Simulation summary

Formula & System & Functional & Remark & Result \\
\hline
low-cristobalite SiO₂(101) (single-silanol coverage: 4.9 nm⁻²) & band of the bend of OH bonded to Si (mixed with the Si-O stretch of OH bonded to Si; the higher in wavenumber of 2 such; one mode per cell) at the reacting site after the step Hf-O-H* + SiCl4 → Hf-O-SiCl3* + HCl (earlier: HfCl4 binds at O-H and loses Cl as HCl, then H2O replaces the grafted group's Cl with OH, releasing HCl (three times)), 1.6 nm² cell & rev-vdW-DF2 & not checked against measurements; the product may have lower forms & IR band intensity per simulation cell (electric field along the surface normal) 4.2 km/mol \\
bare Si(001) slab with the (2×1) reconstruction & band of the bend of SiH bonded to three Si (2 modes per cell) at the reacting site after the step SiH3Cl(g) → SiH2Cl* + H* (at the two atoms of one dimer (bare Si and bare Si)), 2.4 nm² cell & r²SCAN+rVV10 & not checked against measurements; the product may have lower forms & IR band intensity per simulation cell (electric field along the surface normal) 0.4 km/mol \\
Ge(100)-(2×1), with one SH and one H on each dimer, and every SH on the same side of the row & band of the rock of CH3 bonded to N (mixed with the antisymmetric N-C stretch of CH3 bonded to N; the 3rd highest in wavenumber of 3 such; 6 modes per cell) at the reacting site after the step S-H* + Hf(NMe2)4 → S-Hf(NMe2)3* + HNMe2, 1.3 nm² cell & PBEsol & not checked against measurements; the product may have lower forms & IR band intensity per simulation cell (electric field along the surface normal) 1.1 km/mol \\
bare β-Si3N4(0001) & band of the C-H stretch of CH3 bonded to N (the higher in wavenumber of 2 such; one mode per cell) at the reacting site after the step SiMe3(NMe2) → SiMe3* + NMe2*, 1.5 nm² cell & rev-vdW-DF2 & not checked against measurements; the product may have lower forms & IR band intensity per simulation cell (electric field along the surface normal) 0.0 km/mol \\
amorphous InGaZnO₄ with no adsorbates & band of the rock of CH3 bonded to Ga (mixed with the rock of CH3 bonded to Al; 2 modes per cell) at the reacting site before the step AlMe2* → AlMe* + Me* (earlier: AlMe3 monomer dissociates at its bond to Me), 1.2 nm² cell & PBEsol & not checked against measurements; one small patch, and a learned potential made the glass; rough, from few k-points & IIR per cell (in-plane, x + y) 99 km/mol \\
clean Mo(110) & band of the in-plane vibration of H bonded to three Mo (the higher in wavenumber of 2 such; one mode per cell) at the reacting site before the step Et* + H* → C2H6 (earlier: C2H6 dissociates at a bond to H), 1.1 nm² cell & rev-vdW-DF2 & not checked against measurements & IR band intensity per simulation cell (electric field along the surface normal) 0.2 km/mol \\